First-principles data

r2SCAN predicts that Al₃Y₄Zn [P4/mmm] has a phonon-limited resistivity at 300 K of 23 μΩ cm.